DFT results

r2SCAN run on RbZn2VMoO8 (R3, #146), (11-20) slab finished: energy change upon H2O adsorption on a metal or metalloid ion = -1.30 eV, energy change upon NH3 adsorption on a metal or metalloid ion = -1.51 eV, adsorption energy difference (H2O minus NH3) at a metal or metalloid cation site = 0.21 eV